Compound  System  Functional  Remark  Result
clean Mo(110)  reaction MoCl5 → MoCl4* + Cl* at a full inhibitor layer of butylamine (bound by BuNH2 → C4H10N* + ½ H2; 5.9 per nm²), less one molecule per cell,, supercell area of 1.54 nm²  r²SCAN+rVV10  not checked against measurements; other bonds change too  reaction energy with the products still adsorbed, referenced to the separated reactants -5.47 eV
methylated amorphous SiO2 (a model of SiOCH), with 2.8 Si-CH3 and 1.4 OH per nm²  reaction O-H* + AlEt3 → O-AlEt2* + C2H6 (AlEt3 = triethylaluminium), 1.45 nm² cell  ωB97M-V//r²SCAN+rVV10 with a CCSD(T) cluster correction  not checked against measurements; one patch of a glass that a learned potential made; the slab may have a lower form  reaction energy with the products still adsorbed, referenced to the separated reactants -2.67 eV; reaction energy between isolated reactants and isolated products -2.21 eV; ΔE_des (gaseous product) 0.46 eV
clean Ru(0001)  reaction [C4H9S]* + CoCp(CO)2 → [C4H9S]Co(C5H5)(CO)* + CO (CoCp(CO)2 = dicarbonyl(cyclopentadienyl)cobalt) at a full inhibitor layer of butanethiol (bound by BuSH → C4H9S* + ½ H2; 5.7 per nm²), less one molecule per cell,, supercell area of 1.57 nm²  r²SCAN+rVV10  not checked against measurements; a spectator ligand has slipped on or left its metal  reaction energy with the products still adsorbed, referenced to the separated reactants -1.11 eV
CH3C(N)CH2O(a) → CH3C(CH2)N(a) + O(a) on the Cu(111) facet  -  rev-vdW-DF2  not checked against measurements  ΔE_rxn (species adsorbed separately) 0.52 eV